Computed values

Within r2SCAN, ZrTi3O8 in Cm is found to have a theoretical largest energy gap near the Fermi level of 3.192 eV and a theoretical energy separation between the highest filled and lowest empty states of 3.192 eV. A neutral Zr vacancy (site 3 of 3) in Zr6C5N in P-3m1 (36-atom cell, from the pure elements) was studied in SevenNet-l3i5 (machine-learned potential), where its defect formation energy equals 7.85 eV. Within PBE, a Rh_Ca⁰ center in CaRh2 in Fd-3m, no. 227 (24-site supercell) is found to have a DOS near E_F (about ±0.4 eV) of 1.144 states/eV per atom. Within PBE, a v_Sn⁰ center in a sheet of SnSb2Te4 (supercell size: 28 atoms, reference: pure elements) is found to have a defect formation energy of 1.35 eV. Within PBE, ordered Zn0.25Cd0.75S in P-43m, no. 215 is found to have an average volume per atom of 24.5 A^3/atom. Within r2SCAN, the (100) face of ThFe2CSi in Cmcm, no. 63 (film thickness 7.7 Å) is found to have a DOS near E_F (about ±0.2 eV) of 0.634 states/eV per atom, a spin polarization around the Fermi energy of -28.61 % and a largest on-site spin moment of 1.782 μB. An isolated sheet of AlSb (aluminum antimonide) in R-3m, no. 166 (thickness 1 layer) was studied in rev-vdW-DF2, where its E_vac − E_F equals 4.41 eV. Experimentally, AlSb (zincblende, F-43m) has a work function of 4.86 eV. Within HSE06@PBE, a N_S center in 2H-tin disulfide in P-3m1, no. 164 (1-in-18 doping, with +1.6% equibiaxial strain parallel to (0001)) is found to have a theoretical energy separation between the highest filled and lowest empty states of 1.262 eV, a total magnetic moment per cell of 1 μB and a largest on-site spin moment of 0.276 μB. Within LDA, the (010) face of TaMo in Cmmm, no. 65 (film thickness 14.0 Å) (remark: doubtful: it includes the strain energy of another functional's geometry) is found to have a surface formation energy of 2.91 J/m^2. A v_Ti⁰ center (site 1 of 3) in Ba2SrTi3O9 in P4mm, no. 99 (30-site supercell) was studied in PBEsol (remark: doubtful), where its total magnetic moment per cell equals 0.026 μB and its largest on-site spin moment equals 0.023 μB. Within PBEsol, a v_C⁰ center (next to 3 Ta and 3 Zr) in Zr2TaC3 in P-3m1, no. 164 (supercell size: 24 atoms, reference: pure elements) is found to have a defect formation energy of 1.14 eV. Within PET-OMat-S (machine-learned potential), W2MoGe2Si4 in C2/m, no. 12 (remark: without LO-TO splitting) is found to have a highest Γ-point phonon frequency of 394 1/cm. Within HSE06, an isolated sheet of LiCuHf2Se5 in Cmcm, no. 63 (thickness 1 layer) is found to have a theoretical VBM–CBM gap of 1.16 eV. Within revPBE, the (100) face of CuAuSn in I4/mmm, no. 139 (film thickness 8.1 Å) (remark: doubtful: the k-mesh, or the interpolation on it, may be too coarse) is found to have a DOS near E_F (about ±0.2 eV) of 0.319 states/eV per atom. An isolated sheet of HfSn3Se8 in P2/m, no. 10 (N = 2 layers) was studied in PBE+D3(BJ), where its cleaving energy equals 0.38 J/m^2. The (110) face of L21 TiFe2Sn (film thickness 8.4 Å) was studied in PBE (remark: doubtful), where its E_vac − E_F equals 4.32 eV.